First-principles data

B2GP-PLYP-D3(BJ)//ωB97X-D3(BJ) predicts that gaseous Mo(acac)3 (name: tris(acetylacetonato)molybdenum) (remark: not checked against measurements; this method's vertical and adiabatic electronic energies are in an impossible order, so at least one is poor) has a vertical electron affinity of 0.48 eV and an adiabatic electron affinity Eea of 0.32 eV.
PBE0-D3(BJ)//ωB97X-D3(BJ) gives gaseous CoF(iPr-amd) (name: (N,N'-diisopropylacetamidinato)fluorocobalt) (remark: not checked against measurements) a vertical electron affinity of 0.31 eV, an adiabatic electron affinity Eea of 0.67 eV and a VDE (anion) of 1.30 eV.
PBE0-D3(BJ)//ωB97X-D3(BJ) gives gaseous Cr(CO)4(N2) (name: tetracarbonyl(dinitrogen)chromium) (remark: not checked against measurements) a vertical electron affinity of 1.74 eV, an adiabatic electron affinity Eea of 2.04 eV and a VDE (anion) of 2.23 eV.